Computed values

Calculations on PbCuO2 (P4/nmm) with hybrid DFT (HSE06) yield a calculated direct band gap of 1.86 eV.
Calculations on Ra2BaAg3P3 (P-62m) with hybrid DFT (HSE06) yield a calculated direct band gap of 1.12 eV.